DFT results

[r²SCAN] (010)-oriented TaW2Mo surface (Cmm2), 4.5-Å-thick slab: vacuum work function = 4.64 eV
[optB88-vdW] SnSSe (Cm), ultrathin sheet, 2-layer (remark: doubtful): conduction band minimum below the vacuum level = 5.49 eV
[r²SCAN] ScGa4Al3N8 (Pm), neutral Ga vacancy (site 1 of 4), 32-atom cell (remark: doubtful: the cell, or its vacuum, may be too small for this result): average outward displacement of the defect's nearest neighbors = 0.400 Å, maximum host-atom displacement Δr_max = 0.799 Å
[PBEsol] InGaAlP3 (P3m1), neutral P vacancy (next to 1 Al and 3 Ga), simulation box of 24 atoms (remark: doubtful: the moment doesn't fit the electron count, so bands are partly filled on this k-mesh): total spin moment per cell = 0.554 μ_B, largest local magnetic moment (spin contribution) = 0.045 μ_B
[PBEsol] Sc2OSeTe (R3m), (11-20) surface, 3.7 Å film: average distance from each atom to its closest neighbor = 2.321 Å, film thickness t from the outermost nuclear positions = 3.526 Å, min. internuclear distance = 1.867 Å
[PBE] B2PSb (P3m1): calculated band gap = 0.36 eV
[PET-OMAD-S (machine-learned potential)] HgZnSnSe4 (I-4): bulk modulus K = 29 GPa
[PBE] (100)-oriented CaHfO2Te surface (I4mm), 3.8-Å-thick slab: average distance from each atom to its closest neighbor = 2.216 Å, film thickness t from the outermost nuclear positions = 3.091 Å, min. internuclear distance = 1.875 Å